DFT results

We ran DFT-r2SCAN on a neutral fluorine self-interstitial in rhombohedral AuCrF6 [R-3] (vs. pure elements, 32 atoms/cell) (remark: doubtful) and found that its defect formation energy is 0.11 eV.

When a neutral indium monovacancy in monoclinic InCsBr2 [C2/c] (vs. pure elements, 32 atoms/cell) is calculated with PET-OMat-S+D3(BJ) (machine-learned potential), the defect formation energy is 0.54 eV.

When neutral carbon in an interstitial position in rhombohedral Al2Pd2Ti3 [R-3m] (vs. pure elements, 28 atoms/cell) is calculated with DFT-PBEsol, the defect formation energy is 0.66 eV.

When a neutral sodium monovacancy in trigonal TiNa2F6 [P-31m] (vs. pure elements, 27 atoms/cell) is calculated with DFT-PBEsol, the defect formation energy is 6.43 eV.

When a neutral Hg vacancy (site 1 of 3) in Hg3Zn2Se5 [Cm] (30-atom cell, from the pure elements) is calculated with r2SCAN+D3(BJ)-ATM (remark: doubtful), the defect formation energy is 1.84 eV.

We ran DFT-HSE06 on a neutral oxygen monovacancy (next to 1 Al, 1 Ga and 2 Ni) in orthorhombic AlGaNiO4 [Imma] (vs. pure elements, 28 atoms/cell) (remark: not the ground state; doubtful: it includes the strain energy of another functional's geometry) and found that its defect formation energy is 4.77 eV.

When a neutral copper-on-gallium antisite (3-fold site) in monoclinic Ga3Cu2Zr2 [P21/m] (vs. pure elements, 28 atoms/cell) is calculated with DFT-HSE06 (remark: doubtful: it includes the strain energy of another functional's geometry), the defect formation energy is 1.48 eV.

When a neutral tellurium monovacancy in a sheet of SnTeS4 (vs. pure elements, 36 atoms/cell) is calculated with DFT (LDA) (remark: doubtful: it includes the strain energy of another functional's geometry), the defect formation energy is 3.87 eV.

We ran DFT-HSE06 on a neutral boron monovacancy in tetragonal Ir6Ti2B [P4/mmm] (vs. pure elements, 36 atoms/cell) (remark: doubtful: it includes the strain energy of another functional's geometry) and found that its defect formation energy is -0.78 eV.

We ran DFT-r2SCAN on a neutral gallium-on-antimony antisite (site 4 of 4) in orthorhombic AlGa5As2Sb4 [Pmm2] (vs. pure elements, 24 atoms/cell) (remark: doubtful) and found that its defect formation energy is 1.49 eV.

We ran DFT-HSE06 on a neutral boron monovacancy (site 3 of 5) in monoclinic Ga2B5N6As [Cm] (vs. pure elements, 42 atoms/cell) (remark: doubtful: it includes the strain energy of another functional's geometry) and found that its defect formation energy is 3.21 eV.

We ran r2SCAN+SOC on a neutral Si vacancy (site 1 of 9) in Sn2Si9C [P3m1] (36-atom cell, from the pure elements) (remark: doubtful: a label or description may not fit the structure that was computed) and found that its defect formation energy is 1.13 eV.

We ran DFT-PBEsol on a neutral Sb vacancy (site 4 of 6) in InAl5Sb6 [Pm] (24-atom cell, from the pure elements) and found that its defect formation energy is 2.85 eV.

We ran PET-MAD-S 1.6 (machine-learned potential) on a neutral titanium monovacancy (site 2 of 3) in orthorhombic Ni2Ti4P3 [Amm2] (vs. pure elements, 36 atoms/cell) and found that its defect formation energy is 1.82 eV.

We ran DFT-r2SCAN on a neutral Ar interstitial in Mg3Sc4Ru [P4/mmm] (32-atom cell, from the pure elements) and found that its defect formation energy is 5.23 eV.

When a neutral nitrogen monovacancy (site 1 of 3) in monoclinic Ga6N3P2As [Pm] (vs. pure elements, 24 atoms/cell) is calculated with PET-OMAD-S (machine-learned potential), the defect formation energy is 2.28 eV.

When a neutral fluorine monovacancy (4-fold site) in tetragonal Li2BF5 [I41/amd] (vs. pure elements, 32 atoms/cell) is calculated with DFT (LDA) (remark: doubtful: it includes the strain energy of another functional's geometry), the defect formation energy is 7.20 eV.

When a neutral tin-on-aluminum antisite in tetragonal SnAl2Ag9 [P4/mmm] (vs. pure elements, 24 atoms/cell) is calculated with DFT-HSE06 (remark: doubtful: it includes the strain energy of another functional's geometry), the defect formation energy is 0.35 eV.

We ran TM on a neutral Ag interstitial in Au3Ag2 [P4/m] (30-atom cell, Au-rich) (remark: doubtful: it includes the strain energy of another functional's geometry) and found that its defect formation energy is 3.52 eV.

We ran DFT-PBEsol on a neutral calcium monovacancy (site 2 of 3) in tetragonal AuPd4Ca5 [P4/mmm] (vs. pure elements, 40 atoms/cell) and found that its defect formation energy is 2.73 eV.

When a neutral Pt vacancy (site 5 of 5) in Pt7Cu5 [Pmm2] (36-atom cell, Cu-rich) is calculated with PET-OMat-S (machine-learned potential), the defect formation energy is 1.18 eV.

When neutral oxygen in an interstitial position in triclinic Sn3Pb4Te7 [P-1] (vs. pure elements, 28 atoms/cell) is calculated with DFT-HSE06 (remark: doubtful: it includes the strain energy of another functional's geometry), the defect formation energy is 0.11 eV.

When a neutral Y vacancy in YTaAl [P4/nmm] (24-atom cell, from the pure elements) is calculated with r2SCAN+SOC, the defect formation energy is 3.63 eV.

We ran DFT-r2SCAN on a neutral indium monovacancy in tetragonal In2ZnY [P4/mmm] (vs. pure elements, 32 atoms/cell) and found that its defect formation energy is 1.58 eV.

When a neutral magnesium self-interstitial in triclinic SnPb2MgS4 [P-1] (vs. pure elements, 32 atoms/cell) is calculated with DFT-r2SCAN (remark: doubtful), the defect formation energy is 1.01 eV.

We ran rev-vdW-DF2 on a neutral sulfur-on-carbon antisite (2-fold site) in triclinic H8CdC4N6S4 [P-1] (vs. pure elements, 46 atoms/cell) and found that its defect formation energy is 0.91 eV.

We ran DFT-r2SCAN on neutral hydrogen in an interstitial position in tetragonal Al4Ti2Sc [I4/mmm] (vs. pure elements, 28 atoms/cell) and found that its defect formation energy is -0.49 eV.

We ran SevenNet-0 (machine-learned potential) on a neutral strontium monovacancy (4-fold site) in orthorhombic Ag3Sr5 [Fmmm] (supercell size: 32 atoms, chemical potential limit: Sr-rich) and found that its defect formation energy is 0.38 eV.

We ran DFT-HSE06 on a neutral selenium self-interstitial in monoclinic SnGeSe2 [Cm] (vs. pure elements, 48 atoms/cell) (remark: doubtful: it includes the strain energy of another functional's geometry) and found that its defect formation energy is 2.19 eV.

When a neutral O vacancy (next to 1 Cd, 3 Mg and 2 Zn) in Mg2CdZnO4 [P4/mmm] (32-atom cell, from the pure elements) is calculated with MS0 (remark: doubtful: it includes the strain energy of another functional's geometry), the defect formation energy is 4.41 eV.

We ran DFT-PBEsol on neutral carbon in an interstitial position in tetragonal ZnCa4Sr3 [P4/mmm] (vs. pure elements, 32 atoms/cell) and found that its defect formation energy is 0.75 eV.

When a neutral tin monovacancy (site 5 of 5) in monoclinic Sn5Ge9Si2 [Cm] (vs. pure elements, 48 atoms/cell) is calculated with DFT (LDA) (remark: doubtful), the defect formation energy is 2.19 eV.